Calculated properties

Formula	Space group	Method	Transverse acoustic velocity vT in polycrystalline form [km/s]	Debye temperature (elastic) [K]
SrCaIrAuIn4	P1	PET-OMat-S (machine-learned potential)	1.650	189.2
Zr4Ir4Fe3Co	P2/m	MACE-MPA-0 (machine-learned potential)	2.517	334.3
tetragonal Sr3Co2O4Cl2	I4/mmm, no. 139	DFT (PBEsol)	2.787	371.7
monoclinic Ca2La2Pd2CuAg	Cm, no. 8	PET-OMat-S (machine-learned potential)	1.714	194.2